Simulation summary

- TiSi2 in Cmcm, hydrogen trapped by the titanium vacancy, H next to 2 Si and 2 Ti: r2SCAN meta-GGA (remark: rough, from a coarse k-mesh) defect relaxation volume -3.5 Å³